DFT results

crystal & space group & system & method & remark & result \\
\hline
La2Ru3Ni & R-3m & Hf substituting for La, 1 in 8 & GGA-PBEsol & - & energy of substitution -0.13 eV \\
wolframite-type ScNbO4 & P2/c & Zn substituting for Nb, 1 in 4 & PBEsol+SOC & - & total magnetic moment per cell 2.999 μB; largest atomic spin magnetic moment 0.612 μB; magnitude of the largest atomic orbital magnetic moment 0.016 μB \\
Ta₃Mo & - & (100) slab, approx. thickness: 9 Å, orientation: {110} (parent cubic basis), substitution: Cr for outermost Mo & GGA-PBEsol & - & density of states within about 0.2 eV of the Fermi energy 1.079 states/eV per atom \\
Ca2Mg2CuSe5 & Imm2 & - & GGA-PBEsol & - & ΔEf -1.22 eV/atom \\
Ag₆BiSbS₄Se₄ & P1, No. 1 & - & PET-MAD-S 1.6 (machine-learned potential) & - & V/N 25.6 Å³/atom \\
TiW2Mn & F-43m & Mo substituting for Mn, 1 in 8 & optB88-vdW & - & density of states within about 0.4 eV of the Fermi energy 0.702 states/eV per atom \\
WCo₈ & I4/mmm, No. 139 & - & MACE-MPA-0 (machine-learned potential) & - & ΔEf 0.04 eV/atom \\
MoCo₃Al₂ & P4/mmm, No. 123 & - & EAM (force field) & doubtful: it relaxed to a cell whose proportions differ from the given one's by over 8%; without LO-TO splitting & maximum zone-center phonon frequency (no LO-TO splitting) 294 cm-1 \\